formula & case & functional & remark & result \\
\hline
amorphous InGaZnO4 of low density (5.24 g/cm³) & O atom (bonded to 1 In, 1 Ga and 1 Zn; 2.32 Å from the defect) at an O vacancy holding one H (charge -1; as H on metal; the missing O was bonded to 2 Ga and 1 Zn; nearest metals Ga at 1.4 Å, Ga at 1.4 Å, Zn at 1.9 Å, Ga at 3.8 Å and In at 3.8 Å) & r²SCAN & such values missed their lab check; a learned potential made the glass; metals trap two of the electrons, and in HSE06 such forms are almost never as stable as charge +1 & quadrupole coupling C_Q of ¹⁷O -7.09 MHz; field-gradient asymmetry η 0.68 \\
glassy Ga$_2$O$_3$ & O atom (bonded to 3 Ga; 2.86 Å from the defect) at interstitial H (charge -1; as H on metal; nearest metals Ga at 1.6 Å, Ga at 2.4 Å, Ga at 2.6 Å, Ga at 2.9 Å and Ga at 2.9 Å) & HSE06 on r2SCAN geometries & such values missed their lab check; a learned potential made the glass; the structure isn't a minimum in HSE06; usually not the lowest form at this charge & quadrupole coupling C_Q of ¹⁷O 3.34 MHz \\
amorphous indium gallium zinc oxide with an atomic ratio of In:Ga:Zn = 2:1:3 & O atom (bonded to 2 In and 2 Zn; 3.36 Å from the defect) at an O vacancy holding one H (charge -1; as H on metal; the missing O was bonded to 2 In and 2 Zn; nearest metals Zn at 1.9 Å, In at 1.9 Å, Zn at 2.3 Å, In at 2.6 Å and Zn at 3.7 Å) & HSE06 on r2SCAN geometries & such values missed their lab check; a learned potential made the glass; it may ionize in a larger cell; metals trap two of the electrons, and in HSE06 such forms are almost never as stable as charge +1 & quadrupole coupling C_Q of ¹⁷O 1.92 MHz \\
amorphous indium gallium zinc oxide with an atomic ratio of In:Ga:Zn = 3:1:1 & O atom (bonded to 2 In, 1 Ga and 1 Zn at 1.88 to 2.28 Å) (the lower in coupling of 2 such), defect-free, quenched sample 2 & r2SCAN with semicore states & such values missed their lab check; a learned potential made the glass & quadrupole coupling C_Q of ¹⁷O -2.89 MHz \\
amorphous In-Zn mixed oxide with a molar In-to-Zn ratio of 1:3 & O atom (bonded to 4 Zn; 3.29 Å from the defect) at interstitial H (charge +1; as a hydroxyl; nearest metals Zn at 2.3 Å, Zn at 2.4 Å, Zn at 2.4 Å, Zn at 2.6 Å and Zn at 2.6 Å) & HSE06 on r2SCAN geometries & such values missed their lab check; a learned potential made the glass & quadrupole coupling C_Q of ¹⁷O -1.38 MHz \\
amorphous indium gallium zinc oxide with an atomic ratio of In:Ga:Zn = 3:1:2 & O atom (bonded to 1 In, 2 Ga and 1 Zn; 3.51 Å from the defect) at an O vacancy holding two H (charge +2; as one H on metal and a hydroxyl; the missing O was bonded to 2 In and 1 Ga; nearest metals In at 2.1 Å, In at 2.4 Å, Ga at 2.4 Å, Ga at 3.2 Å and Zn at 3.5 Å) & HSE06 on r2SCAN geometries & such values missed their lab check; a learned potential made the glass & quadrupole coupling C_Q of ¹⁷O -2.37 MHz \\
amorphous indium gallium zinc oxide with an atomic ratio of In:Ga:Zn = 2:1:2 & O atom (bonded to 2 In and 1 Zn at 1.95 to 2.20 Å), defect-free, quenched sample 3 & HSE06 on r2SCAN geometries & such values missed their lab check; a learned potential made the glass & quadrupole coupling C_Q of ¹⁷O 5.23 MHz \\
amorphous In-Ga-Zn oxide (In:Ga:Zn = 5:1:6) & O atom (bonded to 2 In and 2 Zn; 3.49 Å from the defect) at an O vacancy (charge +2; the missing O was bonded to 3 In; nearest metals In at 2.3 Å, In at 2.5 Å, In at 3.0 Å, In at 3.2 Å and In at 3.3 Å) & LAK on r2SCAN geometries & such values missed their lab check; a learned potential made the glass; includes a lasting rearrangement of the glass & quadrupole coupling C_Q of ¹⁷O -1.51 MHz \\
amorphous Ga-Zn mixed oxide with a molar Ga-to-Zn ratio of 2:1 & O atom (bonded to 2 Ga and 2 Zn; 2.58 Å from the defect) at an O vacancy holding one H (charge -1; as H on metal; the missing O was bonded to 3 Ga; nearest metals Ga at 1.8 Å, Ga at 2.4 Å, Ga at 2.5 Å, Ga at 2.6 Å and Zn at 3.0 Å) & LAK on r2SCAN geometries & such values missed their lab check; a learned potential made the glass; metals trap two of the electrons, and in HSE06 such forms are almost never as stable as charge +1 & quadrupole coupling C_Q of ¹⁷O 2.42 MHz \\
amorphous indium gallium zinc oxide with an atomic ratio of In:Ga:Zn = 4:1:1 & O atom (bonded to 4 In; 2.67 Å from the defect) at an O vacancy holding two H (charge 0; as two H on metals; the missing O was bonded to 3 In and 1 Ga; nearest metals In at 2.2 Å, In at 2.2 Å, In at 2.2 Å, Ga at 2.3 Å and In at 3.1 Å) & HSE06 on r2SCAN geometries & such values missed their lab check; a learned potential made the glass & quadrupole coupling C_Q of ¹⁷O -2.17 MHz \\
amorphous In-Ga mixed oxide with a molar In-to-Ga ratio of 2:1 & O atom (bonded to 3 In and 1 Ga; 3.00 Å from the defect) at interstitial H (charge -1; as H on metal; nearest metals In at 1.8 Å, In at 2.2 Å, In at 2.5 Å, In at 3.0 Å and In at 3.2 Å) & r²SCAN & such values missed their lab check; a learned potential made the glass; usually not the lowest form at this charge; includes a lasting rearrangement of the glass & quadrupole coupling C_Q of ¹⁷O 2.26 MHz; field-gradient asymmetry η 0.70 \\
amorphous indium gallium zinc oxide with an atomic ratio of In:Ga:Zn = 1:3:2 & O atom (bonded to 1 In and 2 Ga; 2.97 Å from the defect) at an O vacancy holding one H (charge +1; as H on metal; the missing O was bonded to 2 In and 1 Ga; nearest metals Ga at 1.8 Å, In at 2.1 Å, In at 2.2 Å, Ga at 3.1 Å and Ga at 3.2 Å) & HSE06 on r2SCAN geometries & such values missed their lab check; a learned potential made the glass & quadrupole coupling C_Q of ¹⁷O 5.93 MHz \\